crystal & space group & system & functional & remark & result \\
\hline
HfO$_2$ in the monoclinic P21/c phase & - & in-plane lattice fixed to the polar phase's (111) plane at -3% biaxial strain, most stable orientation of this phase & r²SCAN+rVV10 & not checked against measurements; the monoclinic phase is strongly distorted & ΔE vs. polar Pca21 film -11.6 meV per formula unit \\
substrate-free Hf$_{0.5}$Zr$_{0.5}$O$_2$ film with a thickness of 8 cation layers, cut parallel to the (110) plane of the polar Pca21 crystal & - & polar axis: c, ordering: alternate Hf and Zr planes, adsorbate loading per face: 3 H$_2$O per 37 Å² & r²SCAN+rVV10 & not checked against measurements & mid-film polar off-centering as a proportion of bulk, measured along the bulk off-centering direction 95 %; in-plane polar displacement of cations relative to anions at the film centre (magnitude) 0.275 Å; unsigned cation–anion polar displacement along the film normal at mid-thickness 0.000 Å \\
Ir adatom on fcc Ir(110) & - & unreconstructed & PBEsol & not checked against measurements & ΔE$_f$ (bulk reference) 0.71 eV \\
clean Mo(110) & - & band of the rock of NH2 bonded to two Mo (one mode per cell) at the reacting site after the step NH3 → NH2* + H* (NH3 dissociates at a bond to H), simulation cell of 1.1 nm² & rev-vdW-DF2 & such values missed their lab check in r2SCAN+rVV10; the product may have lower forms & harmonic wavenumber 612 cm^-1 \\
S vacancy with added 2 F near the interface of amorphous SiO2 on monolayer MoS2 & - & interface 1, 1.5 Å deep in the monolayer MoS$_2$ & r²SCAN+rVV10 & one site in one model; shallow levels aren't counted; a nearby site is lower; a lower state of another sort isn't counted; the defect moves or rebonds away from this site; includes a wider rearrangement of the stack & stable charge state with the Fermi level at the VBM of monolayer MoS$_2$ 0.00 e; lowest-energy charge state when the Fermi level is at the conduction band edge of the MoS$_2$ monolayer -1 e \\
an isolated pair of neutral Rb and Cd atoms & - & lowest electronic state found, the interaction energy over the bare nuclei's repulsion & scalar-relativistic r²SCAN & not checked against measurements & Coulomb screening factor for atoms 0.7 Å apart 0.0245; Coulomb screening factor for atoms 0.8 Å apart 0.0171; Coulomb screening factor for atoms 0.9 Å apart 0.0118; Coulomb screening factor for atoms 1 Å apart 0.00821; Coulomb screening factor for atoms 1.1 Å apart 0.00586; Coulomb screening factor for atoms 1.2 Å apart 0.00426 \\
dissociation step [SnCl(H$_2$O)$_3$]⁺ = [SnCl(OH)(H$_2$O)$_2$] + H⁺ (aqueous) & - & - & ωB97M-V/SMD//B3LYP-D4 with 12 explicit outer waters & this method missed its lab check; the method's mean absolute error on like measurements is 1.6 log units & acid ionization constant (pK_a) at 25 °C 2.6; standard Gibbs free energy of reaction at 25 °C 14.7 kJ/mol \\
polar dissociation of an isolated LaO(OH) molecule to La(OH)⁺ and O⁻ by electron impact & - & - & ωB97M-V//ωB97X-D3(BJ) & not checked against measurements & thermodynamic energy threshold E$_{thr}$ at 0 K 10.99 eV \\
methylated amorphous SiO2 (a model of SiOCH), with 2.8 Si-CH3 and 1.4 OH per nm² & - & reaction O-H* + RuCpEt(CO)2 → O-RuEt(CO)2* + CpH (RuCpEt(CO)2 = dicarbonyl(cyclopentadienyl)(ethyl)ruthenium), 1.45 nm² cell & HSE06-D3(BJ)//r²SCAN+rVV10 & not checked against measurements; one patch of a glass that a learned potential made; the slab may have a lower form & reaction energy with the products still adsorbed, referenced to the separated reactants 0.16 eV; ΔE$_r$ for non-interacting reactants going to non-interacting products 1.18 eV; E$_{des}$ of the gaseous product 1.02 eV \\
bond cleavage in CH$_3$CCH$_2$* yielding CH$_2$CCH$_2$* + H* on ε-TaN(10-11) terminated by N atoms & - & - & harmonic transition-state theory on RPBE//rev-vdW-DF2 & - & log10 k$_{fwd}$ (s⁻¹) at 200 °C 10.2; log10 k$_{fwd}$ (s⁻¹) at 300 °C 10.8; log10 k$_{fwd}$ (s⁻¹) at 400 °C 11.1; log10(k$_{rev}$/s⁻¹) at 300 °C, per site at unit coverages 3.5 \\
substrate-free ZrO$_2$ film 5 cation layers thick, cut parallel to the (101) plane of the tetragonal P42/nmc crystal & - & orientation given in the axes of a 3.6 × 3.6 × 5.2 Å cell, both faces clean & r²SCAN+rVV10 & not checked against measurements & cation layer 1 effective coordination number (layers numbered from the surface, mean of top and bottom) 6.0; cation layer 2 effective coordination number (layers numbered from the surface, mean of top and bottom) 6.9; cation layer 3 effective coordination number (layers numbered from the surface, mean of top and bottom) 6.9 \\
wet-etch reaction in which H$_3$PO$_4$ in water breaks the Si-Si bond of silicon modeled as a Si(SiH$_3$)F$_2$-SiH$_3$ cluster & - & 3 additional explicit water molecules, 1 M etchant, associative mechanism & LC-ωPBE-D3(BJ)/SMD//B3LYP-D4 & this method missed its lab check; the change with temperature is unreliable & log₁₀(k$_{TST}$/s⁻¹) per bond (80 °C, [etchant] = 1 M) -4.1; log₁₀(k$_{TST}$/s⁻¹) per bond (160 °C, [etchant] = 1 M) -2.8 \\
gaseous TiCl3(OSiH3) & - & name: trichloro(siloxo)titanium & ωB97X-D3(BJ) & - & Ti–Cl distance (center to ligand) 2.176 Å; Ti–O separation 1.736 Å; θ(Cl–Ti–Cl) 110 degrees; θ_Cl-Ti-O 109 degrees \\
a-Ta$_2$O$_5$ with a surface OH coverage of 4.7 per nm² & - & reaction Ru(acac)3 → Ru(acac)2* + acac* (Ru(acac)3 = tris(acetylacetonato)ruthenium), supercell area of 1.27 nm² & rev-vdW-DF2//r²SCAN+rVV10 & not checked against measurements; one patch of a glass that a learned potential made; other bonds change too; the slab has a lower form & reaction energy with the products still adsorbed and the surface annealed, referenced to the separated reactants 0.29 eV \\
the gas-phase dissociative ionization e⁻ + Ti(NMe2)2 → Ti(NMe2) + NMe2⁺ + 2 e⁻ & - & - & r²SCAN-D4//ωB97X-D3(BJ) & not checked against measurements; a ground state's spin is unsure; the ion is taken intact, though it has a lower isomer & thermodynamic energy threshold E$_{thr}$ at 0 K 12.09 eV \\
rhodium & #225 & (100) equi-biaxial tensile straining with free Poisson relaxation perpendicular to the plane & r2SCAN & run without spin, though a magnetic state lies lower at the highest stress; past the first instability in r2SCAN & energy relative to the unstrained crystal at 8% in-plane biaxial strain 189.6 meV/atom; energy relative to the unstrained crystal at 9.3% in-plane biaxial strain 240.1 meV/atom; energy relative to the unstrained crystal at 10% in-plane biaxial strain 269.3 meV/atom; energy relative to the unstrained crystal at 10.5% in-plane biaxial strain 288.9 meV/atom; energy relative to the unstrained crystal at 11% in-plane biaxial strain 307.9 meV/atom; energy relative to the unstrained crystal at 12% in-plane biaxial strain 342.4 meV/atom \\
amorphous InGaO_x (In/Ga = 1/1) & - & 36 Ga atoms, no defects, quench #4 & r2SCAN & not checked against measurements; a learned potential made the glass & site-averaged Ga 1s binding energy shift ΔE$_B$ neglecting final-state effects for the 27 atoms with a first coordination shell of 4 O, relative to the overall Ga average 0.03 eV; site-averaged Ga 1s binding energy shift ΔE$_B$ neglecting final-state effects for the 8 atoms with a first coordination shell of 5 O, relative to the overall Ga average -0.11 eV \\
silicon & #194 & twin-like I3 (T2) stacking fault on (0001) planes, image separation of 51 Å & r2SCAN & not checked against measurements; a shift away from the gap comes only from the repetition & calculated BGN -0.022 eV; VBM shift relative to the perfect crystal -0.020 eV; ΔE$_c$ relative to the perfect crystal (positive = higher in energy) 0.002 eV \\
bare TiN(100) surface & - & reaction Mo(PhEt)2 → C16H19Mo* + H* (by C-H scission, on the surface's metal atoms; Mo(PhEt)2 = bis(ethylbenzene)molybdenum) at a full inhibitor layer of bis(dimethylamino)dimethylsilane (bound by SiMe2(NMe2)2 → SiC4H12N* + C2H6N*; 1.1 per nm²), supercell area of 1.78 nm² & r²SCAN+rVV10 & - & d$_{TS}$(C–H), reacting atoms 1.68 Å; d$_{TS}$(H–Ti), reacting atoms 2.88 Å; d$_{TS}$(C–Ti), reacting atoms 2.34 Å \\
gaseous WBr2 & - & name: tungsten dibromide & binary-encounter-Bethe (BEB) theory on Hartree-Fock orbitals with an ωB97M-V threshold & not checked against measurements; Hartree-Fock's electronic state may differ from DFT's & maximum total electron-impact ionization cross section 13.0 Å²; electron energy at the peak of the ionisation cross section 63 eV \\
InGaZnO$_4$ in the amorphous phase & - & O atom (bonded to 1 Ga and 2 Zn; 1.71 Å from the defect) at interstitial H (charge -1; as a hydroxyl; nearest metals Ga at 2.4 Å, Ga at 2.4 Å, Zn at 2.6 Å, Zn at 3.1 Å and Zn at 3.1 Å) & r2SCAN & not checked against measurements; a learned potential made the glass; metals trap two of the electrons, and in HSE06 such forms are almost never as stable as charge +1; includes a lasting rearrangement of the glass; without the cell's charged background, about 0.2 eV higher per unit of positive charge; with the core hole its sign may differ & initial-state contribution to the O 1s binding energy shift from the average over O atoms in the defect-free film -0.20 eV; ΔE$_B$(O 1s, initial state) with respect to the same site in the defect-free cell 0.30 eV \\
O diffusion along the Σ13 (31-40)[0001] symmetric tilt grain boundary in hcp Ru & - & - & RPBE & the same calculation in r2SCAN missed its lab check & energy of the segregated solute minus that at its most stable site in bulk Ru -1.72 eV \\
excess La atom in non-crystalline Si$_2$N$_2$O & - & total cell charge +1, mean over cells of the lowest-energy site & r2SCAN & a learned potential made the glass; the guest binds to a flaw of the glass in some cells & total spin magnetic moment 0 Bohr magnetons \\
silicon at the coincidence-lattice interface of copper (111) with the tantalum-terminated (0001) face of WC-type TaN & - & most favorable segregation site, 1 solute per 0.66 nm², supercell with 4:3 surface cells, rotation angle 30°, in-plane strains in TaN of -0.6% and -0.6% & r2SCAN & an idealized interface, with no sites tried inside the TaN & nearest Cu neighbour distance from the Si solute 2.32 Å; nearest Ta neighbour distance from the Si solute 2.79 Å; Bader charge on the Si solute atom -0.18 e; Voronoi volume of the Si solute 12.1 Å³ \\
the aqueous cleavage of the Si-O bond of Si(OH)2F-OSiH3 (a cluster model of SiO2) by HF2⁻ & - & 3 further explicit waters, etchant at 1 mol/L, associative path & ωB97M-V/C-PCM//B3LYP-D4 & this method missed its lab check; the change with temperature is unreliable & log₁₀(k$_{TST}$/s⁻¹) per bond (80 °C, [etchant] = 1 M) 5.5 \\
the gas-phase reaction Ir(cod)Cp → Ir(cod) + Cp & - & cod: 1,5-cyclooctadiene & a collision-limit estimate on CCSD(T)//PBE0-D3(BJ) with Lindemann falloff & not checked against measurements & lg(k$_{upper}$ / s⁻¹) at 300 °C, 100 Pa of N$_2$ -23.2 \\
non-crystalline In–Ga–Zn oxide with [In]:[Ga]:[Zn] = 1:1:2 & - & O atom (bonded to 1 Ga and 3 Zn at 1.95 to 2.01 Å), no defects, quench #1 & HSE06 on r²SCAN geometries & such values missed their lab check; a learned potential made the glass & ¹⁷O quadrupole coupling constant (C_Q) 2.44 MHz \\
O vacancy in the vicinity of the a-InGaZnO$_4$/a-SiO$_2$ interface & - & 2.2 Å into the amorphous InGaZnO4 from interface 1, total charge +2, reaction: H in the O vacancy + H on a nearby anion → the vacancy + H2 & r2SCAN & one path at one site in one model; only H's modes are counted; not checked against measurements & zero-point energy contribution to the forward reaction barrier for hydrogen (¹H) -0.133 eV; forward-barrier shift from zero-point motion with deuterium -0.094 eV; ZPE correction to the reverse activation energy (H) 0.004 eV; change in reverse barrier height due to zero-point energy, D case 0.003 eV; ΔE$_{ZPE}$ (reaction, H) -0.137 eV; ΔZPE of reaction for D -0.097 eV \\
gaseous tetrakis(trifluorophosphine)platinum (Pt(PF3)4) & - & P atom (bonded to 3 F and Pt; one of 4 alike), gas phase, single molecule & HSE06 ΔSCF on r²SCAN+rVV10 geometries & its lab check passed, but lacked some of these elements & binding energy E$_b$ of the phosphorus 2p3/2 level with respect to the vacuum level on a scale anchored to one measured peak 141.48 eV; P 2p3/2 core-level shift with respect to P bound to 3 H atoms in gaseous PH$_3$ 4.44 eV \\
homogeneous gas-phase silylation step SiH$_3$Cl + SiH$_4$ → Si$_2$H$_6$ + HCl & - & - & transition-state theory with Eckart tunneling on ωB97M-V//ωB97X-D3(BJ) & not checked against measurements & log10 of the per-collision reaction probability at 100 °C in the high-pressure limit -37.6; log10 of the per-collision reaction probability at 200 °C in the high-pressure limit -30.3; log10 of the per-collision reaction probability at 300 °C in the high-pressure limit -25.5; log10 of the per-collision reaction probability at 400 °C in the high-pressure limit -22.1 \\
the gas-phase reaction BiMe2(NEt2) → BiMe2 + NEt2 & - & - & a collision-limit estimate on ωB97M-V//PBE0-D3(BJ) & not checked against measurements & upper bound on log10(k∞/s⁻¹) at 200 °C 0.9; upper bound on log10(k∞/s⁻¹) at 300 °C 4.1; upper bound on log10(k∞/s⁻¹) at 400 °C 6.4 \\
the reaction N2H4* + Cl* → NH2NH* + HCl* on Hf/N-terminated HfN(100) & - & - & harmonic transition-state theory on RPBE//rev-vdW-DF2 & the program warned about an electronic state; freeing the products takes more than this barrier; probably too high; only an estimate, as no saddle converged; a reactant or product has no intact minimum & 200 °C forward rate constant per site at unit coverages, log10(k/s⁻¹) -2.7; 300 °C forward rate constant per site at unit coverages, log10(k/s⁻¹) 0.4; 400 °C forward rate constant per site at unit coverages, log10(k/s⁻¹) 2.5 \\